First-principles data

Within PBEsol, Ni (space group Fm-3m, No. 225) (under uniaxial tension along [100], all other stress components relaxed) (remark: past the first instability in PBEsol) is found to have a lateral strain ε_lat normal to the plane containing the load axis and [010] at 30% longitudinal tensile strain of -5.9 %, a lateral strain ε_lat normal to the plane containing the load axis and [010] at 32.5% longitudinal tensile strain of -6.2 %, a lateral strain ε_lat normal to the plane containing the load axis and [010] at 35% longitudinal tensile strain of -6.3 %, a lateral strain ε_lat normal to the plane containing the load axis and [010] at 37.5% longitudinal tensile strain of -6.5 %, a lateral strain ε_lat normal to the plane containing the load axis and [010] at 40% longitudinal tensile strain of -6.7 % and a lateral strain ε_lat normal to the plane containing the load axis and [010] at 42.5% longitudinal tensile strain of -6.9 %. Ru (space group Fm-3m) (in compression along [100], other stresses relaxed) was studied in r2SCAN (remark: run without spin, though a magnetic state lies lower at the highest stress; past the first instability in r2SCAN), where its strain perpendicular to both the compression axis and [010] at 16% axial shortening equals 7.8 %. Within r2SCAN, TiAl (space group P4/mmm) (L10 structure, in compression along [001], other stresses relaxed) is found to have a lateral strain ε_lat parallel to [100] at 0.8% axial shortening of 0.3 %, a lateral strain ε_lat parallel to [100] at 2% axial shortening of 0.7 %, a lateral strain ε_lat parallel to [100] at 4% axial shortening of 1.4 %, a lateral strain ε_lat parallel to [100] at 6% axial shortening of 2.2 %, a lateral strain ε_lat parallel to [100] at 8% axial shortening of 3.1 % and a lateral strain ε_lat parallel to [100] at 10% axial shortening of 4.0 %.